| Compound | Case | Method | Remark | Result |
|---|---|---|---|---|
| polar orthorhombic (Pca21) Hf0.5Zr0.5O2 with S on 1.56% of the anion sites | stress-free, one quasi-random Hf16Zr16O63S cell, uniform polarization reversal through the tetragonal structure | HSE06 on r²SCAN+rVV10 geometries | - | theoretical band gap (at the transition state) 4.89 eV |
| Hf0.5Zr0.5O2 in the tetragonal P42/nmc structure with Sr replacing 3.12% of the cations, charge-balanced by vacancies on 1.56% of the O sites | polar-phase (111) in-plane lattice, ε_∥ = +2%, this phase in its lowest-energy epitaxial orientation, single quasirandom Zr16Hf15SrO63 supercell | LDA | not checked against measurements; the tetragonal cell is distorted, and is tetragonal only on average | theoretical band gap (counting any defect levels) 4.01 eV |
| polar Pca2₁ phase of HfO2 with 12.5 cat.% Ti | (111)-oriented film at 0% epitaxial strain, biaxial, one Hf28Ti4O64 special quasirandom structure, uniform switching through the t-phase | HSE06 on r²SCAN+rVV10 geometries | the tetragonal structure is distorted | theoretical band gap (at the transition state) 4.73 eV |
| polar Pca2₁ phase of Hf0.5Zr0.5O2 with 6.25 cat.% Sn | polar-phase (111) in-plane lattice, ε_∥ = +2%, this phase in its lowest-energy epitaxial orientation, single quasirandom Hf15Zr15Sn2O64 supercell | HSE06 on r²SCAN+rVV10 geometries | not checked against measurements | theoretical band gap (counting any defect levels) 5.43 eV |
| Ruddlesden-Popper-type Ca4Hf3O10 | (001) epitaxial film at a biaxial misfit strain of +2%, P21/c phase | HSE06 on r²SCAN+rVV10 geometries | not checked against measurements; the Ruddlesden-Popper cell can't hold tilts that may lower it | theoretical band gap 6.00 eV |
| Be-doped wurtzite ZnO with Be on 25% of cation sites | (0001) layer under equibiaxial strain of +1%, one Zn36Be12O48 special quasi-random cell, domain-wall-free polarity inversion through the h-BN-like layered structure | HSE06 on r²SCAN+rVV10 geometries | - | theoretical band gap (at the transition state) 3.52 eV |
| rock salt-type Al0.75Sc0.25N:Ca,Zr (8.33% Ca, 8.33% Zr, relative to all cations) | zero stress, one Al28Sc12Zr4Ca4N48 special quasirandom structure (SQS) | HSE06 on r²SCAN+rVV10 geometries | this method missed its lab check | theoretical band gap (counting any defect levels) 1.67 eV |
| polar orthorhombic (Pca21) Hf0.5Zr0.5O2 with Ca on 6.25% of the cation sites and Ta on 12.5% of the cation sites | stress-free, one quasi-random Hf13Zr13Ta4Ca2O64 cell | r2SCAN | not checked against measurements | theoretical band gap (counting any defect levels) 4.00 eV |
| antipolar orthorhombic (Pbca) Hf0.25Zr0.75O2 doped with 12.5 cat.% Ga, charge-compensated by oxygen vacancies on 3.12% of the O sites | zero stress, one Zr21Hf7Ga4O62 special quasirandom structure (SQS) | LDA | not checked against measurements | theoretical band gap (counting any defect levels) 3.69 eV |
| monoclinic (P21/c) Hf0.25Zr0.75O2 with Mg on 6.25% of the cation sites and compensating vacancies on 3.12% of the O sites | stress-free, one quasi-random Zr23Hf7Mg2O62 cell | r2SCAN | not checked against measurements | theoretical band gap (counting any defect levels) 4.07 eV |
| a bilayer of MoSiGeN4 (N-Si-N-Mo-N-Ge-N from the bottom) on WSi2N4 in AbBcBbA BaAcAaB stacking | sites lettered from the bottom, anions in capitals, strained to a common lattice | LDA | not checked against measurements | theoretical band gap 1.31 eV |
| cation-codoped polar orthorhombic HfO2 containing Al (6.25% of cation sites) and Ta (6.25% of cation sites) | uniform switching with polar-spacer interchange, (001) film, ε_biax = -2%, one quasirandom Hf28Al2Ta2O64 cell | HSE06 on r²SCAN+rVV10 geometries | - | theoretical band gap (at the transition state) 5.43 eV |
| Mg/Ti co-substituted wurtzite AlN with cation-site fractions of 16.7% Mg and 16.7% Ti | (0001) layer under equibiaxial strain of +1%, one Al32Mg8Ti8N48 special quasi-random cell, domain-wall-free polarity inversion through the h-BN-like layered structure | HSE06 on r²SCAN+rVV10 geometries | - | theoretical band gap (at the transition state) 1.45 eV |
| antipolar orthorhombic (Pbca) HfO2 with Pr on 6.25% of the cation sites and compensating vacancies on 1.56% of the O sites | stress-free, one quasi-random Hf30Pr2O63 cell | HSE06 on r²SCAN+rVV10 geometries | not checked against measurements; 4f levels left out | theoretical band gap (counting any defect levels) 5.70 eV |
| wurtzite ZnO with zirconium substituted on 2.08% of cation sites and a compensating cation-vacancy concentration of 2.08% of cation sites | no applied stress, one quasirandom Zn46ZrO48 supercell, single-domain homogeneous reversal by way of the h-BN-type structure | HSE06 on r²SCAN+rVV10 geometries | - | theoretical band gap (at the transition state) 2.74 eV |
| rocksalt SrO/BaO (111) superlattice | sublayers of 3 and 1 cation planes, respectively, stress-free R-3m structure | PBEsol | not checked against measurements | theoretical band gap 2.72 eV |
| tetragonal (P42/nmc) ZrO2 with V on 12.5% of the cation sites and N on 6.25% of the anion sites | stress-free, one quasi-random Zr28V4O60N4 cell | HSE06 on r²SCAN+rVV10 geometries | not checked against measurements; the tetragonal cell is distorted, and is tetragonal only on average | theoretical band gap (counting any defect levels) 3.61 eV |
| polar Pca2₁ phase of HfO2 with 6.25 cat.% Er and compensating vacancies on 1.56% of O sites | polar-phase (111) in-plane lattice, ε_∥ = -2%, this phase in its lowest-energy epitaxial orientation, single quasirandom Hf30Er2O63 supercell | HSE06 on r²SCAN+rVV10 geometries | not checked against measurements; 4f levels left out | theoretical band gap (counting any defect levels) 4.87 eV |
| Sc,W co-doped antipolar orthorhombic Pbca HfO2 with 12.5% Sc and 6.25% W on the cation sites | zero stress, one Hf26Sc4W2O64 special quasirandom structure (SQS) | r²SCAN+rVV10 | not checked against measurements | theoretical band gap (counting any defect levels) 2.65 eV |
| antipolar orthorhombic (Pbca) Hf0.5Zr0.5O2 with Sr on 6.25% of the cation sites and compensating vacancies on 3.12% of the O sites | clamped to the polar phase's (001) plane at -2% biaxial strain, in its own lowest orientation, one quasi-random Hf15Zr15Sr2O62 cell | HSE06 on r²SCAN+rVV10 geometries | not checked against measurements | theoretical band gap (counting any defect levels) 5.51 eV |
| monolayer GaInS2Se in the α-In2Se3 structure (bottom to top: S-Ga-Se-In-S) | polar form = fourfold metal below, reversed form = fourfold metal above, evaluated at the polar form's lattice | r2SCAN | not checked against measurements | theoretical band gap 1.38 eV |
| zinc blende GaN doped with 4.17% Fe on the cation sites | zero stress, one Ga46Fe2N48 special quasirandom structure (SQS) | HSE06 on r²SCAN+rVV10 geometries | this method missed its lab check | theoretical band gap (counting any defect levels) 2.93 eV |
| a bilayer of GaSe-type In2SSe (S-In-In-Se from the bottom) on GaSe-type In2SSe (Se-In-In-S from the bottom) in AbbA BaaB stacking | sites lettered from the bottom, anions in capitals | LDA | not checked against measurements | theoretical band gap 1.31 eV |